First-principles data

Q: What does DFT (r2SCAN) give for GePN3 (space group P2_1) (remark: signs depend on the cell's orientation)?
A: The piezoelectric constant d34 is 6.8 pC/N and the piezoelectric constant d36 is 1.3 pC/N.

Task: estimate the DFT (r2SCAN) result for ZnGa2Se3S (space group P1) (remark: signs depend on the cell's orientation).
Answer: piezoelectric constant d31 0.0 pC/N, piezoelectric constant d32 0.2 pC/N, piezoelectric constant d33 -0.3 pC/N, piezoelectric constant d34 0.6 pC/N, piezoelectric constant d35 -0.2 pC/N and piezoelectric constant d36 -2.3 pC/N

Task: estimate the r²SCAN+U and HSE06 result for BaMoSbO6 (space group P312) (remark: signs depend on the cell's orientation).
Answer: piezoelectric constant d14 2.0 pC/N and piezoelectric constant d22 -0.1 pC/N

Task: estimate the r²SCAN+rVV10 and r²SCAN result for ZnIn2S4 (space group R3m) (remark: signs depend on the cell's orientation).
Answer: piezoelectric constant d15 4.5 pC/N, piezoelectric constant d22 -1.1 pC/N, piezoelectric constant d31 -1.1 pC/N and piezoelectric constant d33 17.7 pC/N

Task: estimate the DFT (r2SCAN) result for Zr2RuPtSb2 (space group I-42d) (remark: signs depend on the cell's orientation).
Answer: piezoelectric constant d14 4.6 pC/N and piezoelectric constant d36 6.6 pC/N

Q: What does DFT (r2SCAN) give for MgV2O6 (space group Amm2) (remark: signs depend on the cell's orientation)?
A: The piezoelectric constant d15 is 3.7 pC/N, the piezoelectric constant d24 is -18.2 pC/N, the piezoelectric constant d31 is 0.2 pC/N, the piezoelectric constant d32 is -3.5 pC/N and the piezoelectric constant d33 is 6.3 pC/N.

Q: What does r²SCAN+rVV10 and r²SCAN give for IOF3 (space group P2_12_12_1) (remark: signs depend on the cell's orientation)?
A: The piezoelectric constant d14 is -11.8 pC/N, the piezoelectric constant d25 is -12.8 pC/N and the piezoelectric constant d36 is -6.8 pC/N.

Q: What does DFT (r2SCAN) give for CaBiGaB2O7 (space group Cmm2) (remark: signs depend on the cell's orientation)?
A: The piezoelectric constant d15 is -12.8 pC/N, the piezoelectric constant d24 is 1.0 pC/N, the piezoelectric constant d31 is 1.7 pC/N, the piezoelectric constant d32 is -1.1 pC/N and the piezoelectric constant d33 is -0.8 pC/N.

Task: estimate the r²SCAN and HSE06 result for Ca2Ru2O7 (space group Ima2) (remark: signs depend on the cell's orientation).
Answer: piezoelectric constant d15 3.3 pC/N, piezoelectric constant d24 1.6 pC/N, piezoelectric constant d31 1.1 pC/N, piezoelectric constant d32 -1.3 pC/N and piezoelectric constant d33 1.7 pC/N

Q: What does r²SCAN+rVV10 and r²SCAN give for 4H-CdBr2 (remark: signs depend on the cell's orientation)?
A: The piezoelectric constant d15 is 3.4 pC/N, the piezoelectric constant d31 is 0.0 pC/N and the piezoelectric constant d33 is 0.0 pC/N.

Task: estimate the r²SCAN+rVV10 and r²SCAN result for GeAsP (space group C2) (remark: signs depend on the cell's orientation).
Answer: piezoelectric constant d34 -0.2 pC/N and piezoelectric constant d36 -1.2 pC/N

Q: What does r²SCAN and HSE06 give for Gd3CuSnS7 (space group P63) (remark: signs depend on the cell's orientation)?
A: The piezoelectric constant d14 is 1.9 pC/N, the piezoelectric constant d15 is 5.3 pC/N, the piezoelectric constant d31 is 9.6 pC/N and the piezoelectric constant d33 is -27.3 pC/N.

Task: estimate the DFT (r2SCAN) result for CuSCN (space group P6_3mc) (remark: signs depend on the cell's orientation).
Answer: piezoelectric constant d15 2.9 pC/N, piezoelectric constant d31 -0.4 pC/N and piezoelectric constant d33 -0.2 pC/N

Task: estimate the DFT (r2SCAN) result for SrLaAl3O7 (space group Cmm2) (remark: signs depend on the cell's orientation).
Answer: piezoelectric constant d15 7.6 pC/N, piezoelectric constant d24 -9.9 pC/N, piezoelectric constant d31 0.4 pC/N, piezoelectric constant d32 -0.2 pC/N and piezoelectric constant d33 0.7 pC/N

Q: What does DFT (r2SCAN) give for Cs2CdV2O6Cl2 (space group Cm) (remark: signs depend on the cell's orientation)?
A: The piezoelectric constant d11 is 10.3 pC/N, the piezoelectric constant d12 is -7.3 pC/N, the piezoelectric constant d13 is -3.2 pC/N, the piezoelectric constant d15 is -15.3 pC/N, the piezoelectric constant d24 is 6.2 pC/N and the piezoelectric constant d26 is 1.0 pC/N.

Task: estimate the DFT (r2SCAN) result for Ca3Ti2O7 (space group Imm2) (remark: signs depend on the cell's orientation).
Answer: piezoelectric constant d15 -61.6 pC/N, piezoelectric constant d24 -7.3 pC/N, piezoelectric constant d31 4.6 pC/N, piezoelectric constant d32 18.6 pC/N and piezoelectric constant d33 -63.7 pC/N

Q: What does r²SCAN+rVV10 and r²SCAN give for CsCuS4 (space group P212121) (remark: signs depend on the cell's orientation)?
A: The piezoelectric constant d14 is -5.7 pC/N, the piezoelectric constant d25 is -11.8 pC/N and the piezoelectric constant d36 is -1.4 pC/N.

Task: estimate the DFT (r2SCAN) result for Ta2Co2GaSb (space group I-42d) (remark: signs depend on the cell's orientation).
Answer: piezoelectric constant d14 7.3 pC/N and piezoelectric constant d36 7.4 pC/N

Task: estimate the DFT (r2SCAN) result for Hf3Pd4Bi4 (space group I-42m) (remark: signs depend on the cell's orientation).
Answer: piezoelectric constant d14 2.3 pC/N and piezoelectric constant d36 1.9 pC/N

Task: estimate the r²SCAN+rVV10 and r²SCAN result for Sr4SnS5 (space group I4) (remark: signs depend on the cell's orientation).
Answer: piezoelectric constant d14 5.9 pC/N, piezoelectric constant d15 -4.9 pC/N, piezoelectric constant d31 -0.1 pC/N and piezoelectric constant d33 -1.5 pC/N

Task: estimate the DFT (r2SCAN) result for Zn2MoO4(SeO3) (space group P2_1) (remark: signs depend on the cell's orientation).
Answer: piezoelectric constant d14 4.0 pC/N, piezoelectric constant d16 0.2 pC/N, piezoelectric constant d21 2.6 pC/N, piezoelectric constant d22 -10.2 pC/N, piezoelectric constant d23 1.4 pC/N and piezoelectric constant d25 3.7 pC/N

Task: estimate the DFT (r2SCAN) result for Cu2HgSiSe2S2 (space group C2) (remark: signs depend on the cell's orientation).
Answer: piezoelectric constant d34 -5.1 pC/N and piezoelectric constant d36 -11.1 pC/N

Q: What does DFT (r2SCAN) give for InAl7N8 (space group Cm) (remark: signs depend on the cell's orientation)?
A: The piezoelectric constant d31 is 0.0 pC/N, the piezoelectric constant d32 is 0.6 pC/N, the piezoelectric constant d33 is -0.5 pC/N and the piezoelectric constant d35 is -3.1 pC/N.

Q: What does r²SCAN+rVV10 and r²SCAN give for P2TeSe6 (space group R3) (remark: signs depend on the cell's orientation)?
A: The piezoelectric constant d11 is -3.8 pC/N, the piezoelectric constant d14 is 52.0 pC/N, the piezoelectric constant d15 is -19.5 pC/N, the piezoelectric constant d22 is 22.8 pC/N, the piezoelectric constant d31 is 0.5 pC/N and the piezoelectric constant d33 is -4.7 pC/N.

Task: estimate the DFT (r2SCAN) result for NiSi3P4 (space group I-42m) (remark: signs depend on the cell's orientation).
Answer: piezoelectric constant d14 -6.6 pC/N and piezoelectric constant d36 -7.3 pC/N

Task: estimate the DFT (r2SCAN) result for MgTi2O5 (space group P21) (remark: signs depend on the cell's orientation).
Answer: piezoelectric constant d34 -0.4 pC/N and piezoelectric constant d36 1.1 pC/N

Q: What does r²SCAN+rVV10 and PBEsol+U give for Zn4MnTe4Se (space group I-4) (remark: signs depend on the cell's orientation)?
A: The piezoelectric constant d14 is -1.1 pC/N, the piezoelectric constant d15 is -0.6 pC/N, the piezoelectric constant d31 is -0.2 pC/N and the piezoelectric constant d36 is -1.1 pC/N.

Task: estimate the DFT (r2SCAN) result for BaMg2Ga2N4 (space group Cm) (remark: signs depend on the cell's orientation).
Answer: piezoelectric constant d11 -0.8 pC/N, piezoelectric constant d12 1.6 pC/N, piezoelectric constant d13 -0.5 pC/N, piezoelectric constant d15 0.7 pC/N, piezoelectric constant d24 -1.6 pC/N and piezoelectric constant d26 2.7 pC/N

Q: What does r²SCAN+U and HSE06 give for NiRhTaO6 (space group P42nm) (remark: signs depend on the cell's orientation)?
A: The piezoelectric constant d15 is 0.7 pC/N, the piezoelectric constant d31 is 5.0 pC/N and the piezoelectric constant d33 is -5.7 pC/N.

Q: What does r²SCAN+rVV10 and r²SCAN give for SrCaMgSbP (space group Cmc2_1) (remark: signs depend on the cell's orientation)?
A: The piezoelectric constant d15 is -0.7 pC/N, the piezoelectric constant d24 is 16.7 pC/N, the piezoelectric constant d31 is -4.8 pC/N, the piezoelectric constant d32 is 13.2 pC/N and the piezoelectric constant d33 is -5.0 pC/N.

Task: estimate the r²SCAN+rVV10 and r²SCAN result for AgAlP2Se6 (space group C2) (remark: signs depend on the cell's orientation).
Answer: piezoelectric constant d34 1.9 pC/N and piezoelectric constant d36 -0.1 pC/N

Q: What does DFT (r2SCAN) give for MgTiRhGa (space group F-43m) (remark: signs depend on the cell's orientation)?
A: The piezoelectric constant d14 is -6.3 pC/N.